First-principles data

crystal; symmetry; case; functional; result
hexagonal SrPd₃Au₂; P6/mmm; La incorporated on the Sr sublattice (La_Sr), substitution level 1/6; r2SCAN meta-GGA; "lattice constant a 5.517 Å; lattice constant c 4.468 Å; mean distance from the doped site to its 18 nearest neighbours 3.416 Å; change in volume per atom -0.159 %"
tetragonal BeAg₂SnTe₄; I4̄2m; Cu incorporated on the Ag sublattice (Cu_Ag), substitution level 1/8; r2SCAN meta-GGA; "lattice constant a 6.088 Å; lattice constant c 12.91 Å; mean distance from the doped site to its 4 nearest neighbours 2.586 Å; change in volume per atom -1.455 %"
In3GaAs3Sb; Pmm2; -; r2SCAN meta-GGA; "lattice constant a 4.314 Å; lattice constant b 8.678 Å; lattice constant c 6.094 Å"
orthorhombic Zr₂Pt₂GaSb; Fdd2; Bi incorporated on the Sb sublattice (Bi_Sb), substitution level 1/4; r2SCAN meta-GGA; "lattice constant a 8.921 Å; lattice constant b 8.926 Å; lattice constant c 12.59 Å; mean distance from the doped site to its 4 nearest neighbours 2.798 Å; change in volume per atom 0.753 %"
monoclinic B₃PAsSb; Cm; -; r2SCAN meta-GGA; "lattice constant a 11.38 Å; lattice constant b 3.426 Å; lattice constant c 4.865 Å; density 5.040 g/cm³; mean distance to the nearest neighbour 2.031 Å; β of the conventional cell 115.3 °"
trigonal CoNi; P3̄m1; -; r2SCAN meta-GGA; "lattice constant a 2.464 Å; lattice constant c 8.052 Å"
A15 Ti₃Pt; -; Ni incorporated on the Pt sublattice (Ni_Pt), substitution level 1/8; r2SCAN meta-GGA; "lattice constant a 5.011 Å; mean distance from the doped site to its 12 nearest neighbours 2.779 Å; change in volume per atom -0.671 %"
rhombohedral PtCu₃Al; R3m; -; r2SCAN meta-GGA; "lattice constant a 2.696 Å; lattice constant c 31.13 Å"